Computed values

* PtPdTe2Se2 (Pm), at 0.5 GPa: PBE DOS within ~0.2 eV of E<sub>F</sub> 0.417 states/eV per atom
* Re2FeB2 (P4/mbm): PBEsol DOS within ~0.2 eV of E<sub>F</sub> 0.722 states/eV per atom
* molybdenum monocarbide (MoC) (P6<sub>3</sub>/mmc, No. 194), on the lattice of MoN: PBE DOS within ~0.2 eV of E<sub>F</sub> 0.344 states/eV per atom, Fermi velocity averaged over the Fermi surface 4.363 10⁵ m/s
* SbAgSn<sub>2</sub>Al<sub>2</sub> (P-6m2, No. 187), at 6 GPa: PBE+D3 (remark: doubtful) DOS within ~0.2 eV of E<sub>F</sub> 0.334 states/eV per atom
* iron carbide (Fe<sub>3</sub>C) (Cmcm, No. 63), at 6 GPa: r2SCAN+rVV10 DOS within ~0.2 eV of E<sub>F</sub> 0.617 states/eV per atom, spin polarization P close to the Fermi level -36.25 %, maximum site-projected spin moment 2.266 Bohr magnetons
* silicon carbide (SiC) (I-4m2, No. 119): r²SCAN (remark: doubtful) DOS within ~0.2 eV of E<sub>F</sub> 0.251 states/eV per atom
* NbMoS3Se (P3m1), +1.2% biaxial strain in the (0001) plane: PBE+D3(BJ) DOS within ~0.2 eV of E<sub>F</sub> 0.461 states/eV per atom, elastic strain energy 3.633 meV per atom, direction-averaged in-plane stress σ<sub>ip</sub> (positive for tension) 2.800 GPa
* Hf<sub>2</sub>SSe<sub>2</sub>Te, 2D sheet, +0.8% biaxial strain in its plane: PBEsol (remark: doubtful) DOS within ~0.2 eV of E<sub>F</sub> 0.093 states/eV per atom
* LiPb (Fd-3m): LDA DOS within ~0.2 eV of E<sub>F</sub> 0.425 states/eV per atom, Fermi velocity averaged over the Fermi surface 6.181 10⁵ m/s
* MoHfSeTe<sub>3</sub> (P3m1, No. 156), -1% biaxial strain in the (0001) plane: r2SCAN+rVV10 DOS within ~0.2 eV of E<sub>F</sub> 0.278 states/eV per atom
* T′-phase lanthanum cuprate: WC (remark: doubtful) DOS within ~0.2 eV of E<sub>F</sub> 0.117 states/eV per atom
* ordered TaGe<sub>0.5</sub>Sn<sub>0.5</sub> (P-6m2, No. 187): r²SCAN DOS within ~0.2 eV of E<sub>F</sub> 0.823 states/eV per atom
* manganese (Mn) (Im-3m, No. 229): WC (remark: not the ground state) DOS within ~0.2 eV of E<sub>F</sub> 2.089 states/eV per atom, Fermi velocity averaged over the Fermi surface 2.601 10⁵ m/s, spin polarization P close to the Fermi level 51.78 %, maximum site-projected spin moment 0.824 Bohr magnetons; vs lab value: Mn (α (A12), I-43m): ordered moment 0.5 μB (for Mn, 24g2 site)
* TiPtSi2 (P21/m), +2.25% biaxial strain in the (001) plane, other dimensions held: PBE DOS within ~0.2 eV of E<sub>F</sub> 0.378 states/eV per atom
* TiWO<sub>4</sub> (Cmmm, No. 65), +1.12% shear strain between [100] and [010]: PBEsol DOS within ~0.2 eV of E<sub>F</sub> 0.583 states/eV per atom, elastic strain energy 0.185 meV per atom, shearing stress 0.502 GPa
* TiZrSiGe (Pm, No. 6), +1.5% biaxial strain in the (001) plane: PBE DOS within ~0.2 eV of E<sub>F</sub> 0.275 states/eV per atom
* TiSnSe<sub>2</sub>Te<sub>2</sub> (P3m1, No. 156): LDA (remark: doubtful: it relaxed to a cell whose proportions differ from the given one's by over 8%) DOS within ~0.2 eV of E<sub>F</sub> 0.682 states/eV per atom
* TlZr (P4/nmm, No. 129): rev-vdW-DF2 DOS within ~0.2 eV of E<sub>F</sub> 1.177 states/eV per atom, Fermi velocity averaged over the Fermi surface 3.112 10⁵ m/s
* GaSn3 (Fm-3m): revPBE DOS within ~0.2 eV of E<sub>F</sub> 0.664 states/eV per atom
* CuSnO2 (P4/nmm): rev-vdW-DF2 DOS within ~0.2 eV of E<sub>F</sub> 0.384 states/eV per atom
* MoWGeSi<sub>3</sub> (Amm2, No. 38), +1% biaxial strain in the (100) plane, other dimensions held: PBEsol (remark: doubtful) DOS within ~0.2 eV of E<sub>F</sub> 0.117 states/eV per atom
* ScAuO<sub>2</sub> (P4/mmm, No. 123): LDA DOS within ~0.2 eV of E<sub>F</sub> 0.532 states/eV per atom, Fermi velocity averaged over the Fermi surface 3.114 10⁵ m/s
* TiTaHfSi<sub>6</sub> (P2, No. 3): PBEsol DOS within ~0.2 eV of E<sub>F</sub> 0.282 states/eV per atom
* NbAlSb<sub>2</sub>Cl<sub>2</sub> (P2/m, No. 10), on the lattice of AlNbAs2Cl2: PBE+D3(BJ) DOS within ~0.2 eV of E<sub>F</sub> 0.498 states/eV per atom